Simulation summary

compound; system; theory; remark; Mo 3d5/2 XPS peak position on a Fermi-referenced binding-energy scale calibrated with one measured line [eV]; Mo 3d5/2 binding energy shift relative to the substrate peak [eV]; initial-state component of the Mo 3d5/2 binding energy shift with respect to the substrate line [eV]; final-state contribution to the Mo 3d5/2 core-level shift relative to the substrate peak [eV]
Mo(110) (clean surface); "surface Mo atom (bonded to 10 Mo, and to Cl of the adsorbate; level with the adsorbate-free surface's top heavy atom; one of 6 alike) beside reacted Cl2 (split into 2 × Cl (on Mo)), coverage 0.89 × 10¹⁴ cm⁻²"; r2SCAN ΔSCF on r2SCAN+rVV10 geometries; other products may be lower; 227.74; -0.15; 0.01; -0.16